Simulation summary

Calculations on a phosphorus dopant on a tellurium site (P_Te) in MoSeTe in P-6m2 (1 out of 8) with rev-vdW-DF2 yield a ΔE_sub of 0.36 eV.
With r²SCAN, we obtain for a cadmium dopant on a copper site (Cd_Cu) in Cu2TlTe2 (copper thallium telluride) in I4/mmm (1 out of 10) a ΔE_sub of -0.21 eV.
Calculations on a zinc dopant on a gallium site (Zn_Ga) in Ag3Ga intermetallic in Pm-3m (1 out of 8) with MACE-MPA-0 (machine-learned potential) yield a ΔE_sub of -0.07 eV.
With DFT-LDA, we obtain for an aluminum dopant on a silicon site (Al_Si) (site 2 of 2) in ordered Sn0.2Si0.3Ge0.5 in I-4m2 (1 out of 9) (remark: doubtful: it includes the strain energy of another functional's geometry) a ΔE_sub of -0.01 eV.